First-principles data

## Mo(110) slab with a p(2×1) array of O adatoms in threefold-coordinated hollows (½ monolayer), C atom (in CHO2; bonded to H and 2 O) of reacted HCOOH (split into CHO2 (on Mo) and H (on O)), at a coverage of 0.89/nm²
r2SCAN ΔSCF on r2SCAN+rVV10 geometries results
remark: not checked against measurements; other products may be lower
ΔBE(C 1s) vs. C bonded to H and 2 O in HCOOH(g) (adsorbate-free surface work function added): -3.58 eV
initial-state part of the C 1s shift (relative to C bonded to H and 2 O in gaseous HCOOH, after adding the adsorbate-free surface's work function): 1.33 eV
final-state (screening) part of the C 1s shift (relative to C bonded to H and 2 O in gaseous HCOOH, after adding the adsorbate-free surface's work function): -4.91 eV

## bare amorphous InGaZnO4, C atom (in C2H5O; bonded to 3 H and C) of reacted Si(OEt)4 (split into C6H15O3Si (on O and Zn) and C2H5O (on Zn)), coverage 0.86 per nm²
r2SCAN ΔSCF on r2SCAN+rVV10 geometries results
remark: not checked against measurements; one small patch, and a learned potential made the glass; other products may be lower
core-level C 1s binding-energy shift (relative to C bonded to 3 H and C in gaseous Si(OEt)4): -0.25 eV
initial-state part of the C 1s shift (relative to C bonded to 3 H and C in gaseous Si(OEt)4): 0.86 eV
final-state (screening) part of the C 1s shift (relative to C bonded to 3 H and C in gaseous Si(OEt)4): -1.11 eV

## amorphous Al2O3 surface with OH at an areal density of 7.2 nm⁻², C atom (bonded to N and 3 C) of intact adsorbed tBuNH2, at a coverage of 0.90/nm²
PBEsol ΔSCF on r2SCAN+rVV10 geometries results
remark: not checked against measurements; one small patch, and a learned potential made the glass; the surface is metastable, as it has a lower form
core-level C 1s binding-energy shift (relative to C bonded to N and 3 C in gaseous tBuNH2): 0.46 eV

## amorphous SiO2 surface with OH at an areal density of 4.1 nm⁻², C atom (in a molecule with no bond to the surface; bonded to 3 C and Ru; one of 3 alike) of intact adsorbed (2,4-dimethylpentadienyl)(ethylcyclopentadienyl)ruthenium, at a coverage of 0.69/nm²
PBEsol ΔSCF on r2SCAN+rVV10 geometries results
remark: not checked against measurements; one small patch, and a learned potential made the glass; the surface is metastable, as it has a lower form
core-level C 1s binding-energy shift (relative to C bonded to 3 C and Ru in gaseous Ru(EtCp)(dmpd), 1.43, 1.43, 1.50 and 2.15 Å from its heavy neighbours): 0.14 eV

## bare Co(0001), C atom (in C10H9Ru; bonded to 2 C and Ru, and to 3 Co of the surface) of reacted RuCp2 (split into C10H9Ru (on Co) and H (on Co)), coverage 1.19 per nm²
PBEsol ΔSCF on r2SCAN+rVV10 geometries results
remark: not checked against measurements; other products may be lower
C 1s core-level shift (CLS) referenced to C with one H, 2 C and one Ru as neighbors in the free ruthenocene molecule, with the adsorbate-free substrate's work function added: -0.63 eV

## Ru(0001)-(2×2) with 0.25 ML of O in hcp sites, C atom (bonded to 3 H and Si; one of 2 alike) of intact adsorbed SiMe2Cl2, at a coverage of 0.99/nm²
PBEsol ΔSCF on r2SCAN+rVV10 geometries results
remark: not checked against measurements; at best metastable, as a reacted form is lower
core-level C 1s binding-energy shift (relative to C bonded to 3 H and Si in gaseous SiMe2Cl2, after adding the adsorbate-free surface's work function): -0.92 eV

## β-Si3N4 (0001) facet functionalized with NH2 at 6.0/nm² and NH at 6.0/nm², C atom (bonded to O and 2 C) of intact adsorbed hexafluoroacetylacetone (enol), at a coverage of 0.67/nm²
r2SCAN ΔSCF on r2SCAN+rVV10 geometries results
remark: not checked against measurements; at best metastable, as a reacted form is lower
C 1s core-level shift vs. gas-phase hexafluoroacetylacetone (reference C bonded to O and 2 C, 1.23, 1.43 and 1.54 Å from its non-H neighbours): -4.27 eV
initial-state part of the C 1s shift (relative to C bonded to O and 2 C in gaseous Hhfac, 1.23, 1.43 and 1.54 Å from its heavy neighbours): -3.20 eV
final-state (screening) part of the C 1s shift (relative to C bonded to O and 2 C in gaseous Hhfac, 1.23, 1.43 and 1.54 Å from its heavy neighbours): -1.07 eV

## adsorbate-free β-Ga2O3(010), C atom (in C3H9Si; bonded to 3 H and Si; one of 3 alike) of the adsorbed product of the step SiMe3(NMe2) → SiMe3* + NMe2*, at a coverage of 0.73/nm²
r2SCAN ΔSCF on r2SCAN+rVV10 geometries results
remark: not checked against measurements; the surface is metastable, as it has a lower form; the product may have lower forms
C 1s core-level shift relative to C bonded to 3 H and one Si in gas-phase SiMe3(NMe2): 0.22 eV
C 1s core-level shift in the initial-state approximation, referenced to C bonded to 3 H and Si in gaseous Me3SiNMe2: 1.43 eV
screening part of the carbon 1s core-level shift measured from C with 3 H and one Si as bonded neighbours in SiMe3(NMe2) vapour: -1.21 eV